Computed values

optB88-vdW run on Sn2Cu3Ni3 (Amm2), +1.5% biaxial strain in the (001) plane finished: DOS within ~0.2 eV of E_F = 0.522 states/eV per atom
rev-vdW-DF2 run on WVN2 (Pmn2_1), +3% biaxial strain in the (001) plane finished: DOS within ~0.2 eV of E_F = 0.658 states/eV per atom
DFT-r2SCAN run on Ga2S3 (R-3c), on the lattice of In2S3 (remark: doubtful) finished: DOS within ~0.2 eV of E_F = 0.017 states/eV per atom
DFT-PBE run on GaIn2As2Sb (P3m1), on the lattice of In2GaP2Sb finished: DOS within ~0.2 eV of E_F = 0.078 states/eV per atom
revPBE run on NiPdGe2 (Pmn2_1) finished: DOS within ~0.2 eV of E_F = 0.266 states/eV per atom
DFT-r2SCAN run on FeMnMo4B4 (P4/m) finished: DOS within ~0.2 eV of E_F = 0.381 states/eV per atom, near-E_F spin polarization = -8.42 %, highest spin moment of any atom = 2.469 μB
DFT-PBEsol run on MnTiCa2O6 (P4/mmm) (remark: not the ground state; doubtful) finished: DOS within ~0.2 eV of E_F = 0.069 states/eV per atom, near-E_F spin polarization = 93.00 %
DFT-r2SCAN run on CsCl-type ZnY, at 2 GPa finished: DOS within ~0.2 eV of E_F = 0.910 states/eV per atom, mean Fermi velocity ⟨v_F⟩ = 3.772 10⁵ m/s